Simulation summary

* ordered Sr₀.₅Ca₀.₅Si₂ (P-3m1), Cd-on-Ca substitution (CdCa), substituted fraction x = 1/4: vdW-DF-C09 (remark: doubtful) substitution energy 2.46 eV
* IrCo5 (P-62m), Mn substituting for Co (next to 9 Co and 3 Ir), 1 in 30: DFT-PBEsol (remark: doubtful) substitution energy -0.30 eV
* GaB2P2Sb (P3m1), As substituting for P (next to 3 B and 1 Ga), 1 in 8: GAM substitution energy -0.03 eV
* Sc4GaN5 (I4/mmm), Ti substituting for Sc (site 2 of 2), 1 in 20: DFT-HSE06 (remark: doubtful: it includes the strain energy of another functional's geometry) substitution energy 0.60 eV
* Cu₃Nb₂O₈ (P-1), Ca-on-Cu substitution (CaCu) (site 1 of 2), substituted fraction x = 1/6: DFT-r2SCAN (remark: not the ground state) substitution energy -5.11 eV
* CoNb₃S₆ (P6₃22), Zr-on-Nb substitution (ZrNb) (site 1 of 2), substituted fraction x = 1/12: r²SCAN+SOC (remark: doubtful: it includes the strain energy of another functional's geometry) substitution energy -0.81 eV
* Mg2Zn6S7Se (P3m1), Te substituting for S (site 4 of 7), 1 in 21: DFT-PBEsol substitution energy 1.11 eV
* SnGe2Si5 (I-42m), Sb substituting for Si (next to 4 Si), 1 in 25: PET-OMAD-S (machine-learned potential) substitution energy 0.81 eV
* MoP (P3m1), Cu-on-Mo substitution (CuMo), substituted fraction x = 1/18: SOGGA (remark: doubtful: it includes the strain energy of another functional's geometry) substitution energy 2.56 eV
* HfZr2SnS8 (P3m1), Br substituting for S (site 1 of 8), 1 in 24: HSE06+D3(BJ) (remark: doubtful: it includes the strain energy of another functional's geometry) substitution energy 0.48 eV
* Au₄Cu (I4/mmm), In-on-Au substitution (InAu) (next to 8 Au and 4 Cu), substituted fraction x = 1/20: PET-OMAD-S (machine-learned potential) substitution energy -0.29 eV
* AsNbO₄ (P-1), Sn-on-As substitution (SnAs), substituted fraction x = 1/6: rVV10 substitution energy 0.45 eV